First-principles data

gaseous GeEt3Cl⁺, doublet, cation of: chlorotriethylgermane
functional: ωB97X-D3(BJ)
Hirshfeld charge on the Ge atom: 0.51 e
least positive Hirshfeld charge on one ethyl ligand: 0.10 e
most positive Hirshfeld charge on one ethyl ligand: 0.36 e
Hirshfeld charge on the Cl atom: -0.06 e
Hirshfeld spin population on the Ge atom: 0.17
lowest Hirshfeld spin population on one ethyl ligand: 0.06

SiH3(NMe2) adsorbed on hydroxylated anatase TiO2(001), with 4.7 terminal OH per nm², molecular adsorbate, areal density 0.78 nm⁻²
functional: r2SCAN+rVV10
remark: not checked against measurements; the real surface's reconstruction is left out
adsorption energy (negative if bound): -1.05 eV

gas-phase reaction CF2CCHC(CF2)OH → CF2CCHC(CF2)O + H
functional: r2SCAN+rVV10//PBE0-D3(BJ)
reaction enthalpy at 298 K: 320.9 kJ/mol

β-trisilicon tetranitride in P6<sub>3</sub>/m, nitrogen-site vacancy adjacent to a hydrogen interstitial (V<sub>N</sub>–H<sub>i</sub>), charge -3, spin 1/2, on the N site with 3 Si at a mean 1.74 Å, about Cs symmetry, nucleus: Si with 4 N at 1.71 to 1.75 Å, 5.01 Å from the atom with the most spin, mean of 2 alike
functional: DD-PBE0 on HSE06 geometries
net spin on the atom (in its Voronoi cell): 0.015 electrons

amorphous indium gallium oxide (In:Ga = 1:1) with self-trapped holes forming a peroxide defect of charge +2, within a few Å of an O site at E<sub>V</sub>, initially d(O–Ga) = 1.82, 1.88 Å and d(O–In) = 2.26 Å, E<sub>F</sub> = E<sub>C</sub>, vs. defect-free film
functional: HISS
remark: a learned potential made the glass; not checked against measurements, and a related check on crystals missed; one site in one model
formation energy (charge +2): 4.78 eV

Ta(NtBu)(NEt2)3 adsorbed on bare Ir(111), molecular adsorbate, areal density 0.63 nm⁻²
functional: r2SCAN+rVV10
remark: this method missed its lab check
adsorption energy (negative if bound): -3.29 eV

amorphous oxide of In and Ga in the atomic ratio 2:1, O atom (bonded to 2 In and 1 Ga; 3.06 Å from the defect) at an O vacancy holding one H (charge -1; as H on metal; the missing O was bonded to 2 In and 1 Ga; nearest metals In at 1.8 Å, In at 2.2 Å, Ga at 2.9 Å, Ga at 3.2 Å and Ga at 3.2 Å)
functional: DFT-r2SCAN
remark: not checked against measurements; a learned potential made the glass; it may ionize in a larger cell; metals trap two of the electrons, and in HSE06 such forms are almost never as stable as charge +1; without the cell's charged background, about 0.2 eV higher per unit of positive charge; with the core hole its sign may differ
initial-state O 1s binding-energy shift (relative to its element's mean in the defect-free film): -0.33 eV
initial-state O 1s binding-energy shift (relative to the same atom without the defect): 0.02 eV

zinc-blende GeSi in F-43m, W on Ge's site, ordered model, neutral, 2 unpaired electrons, 1e20 defects/cm³
functional: PBEsol (partly with r2SCAN force constants) + T-matrix and Boltzmann transport
remark: the same calculation in r2SCAN missed its lab check; leaves out scattering by the defect's spin or reorientation; from a small supercell, whose images affect the defect strongly; the real, disordered material conducts heat much less well
lattice thermal conductivity at 300 K (free paths limited by boundaries to 20 nm): 6.73 W/(m K)
lattice thermal conductivity at 300 K (free paths limited by boundaries to 100 nm): 12.6 W/(m K)
lattice thermal conductivity at 300 K (free paths limited by boundaries to 1000 nm): 20.6 W/(m K)